First-principles data

Au on the Si site near the interface of SiO2 on Si(001), in the silicon, 3.6 Å away from interface 1 by HISS (remark: one site in one model; shallow levels aren't counted) => energetically favored charge state with EF at the VBM of silicon 1 e, stable defect charge at the n-type limit of the Si gap (EF = E_CBM) -1 e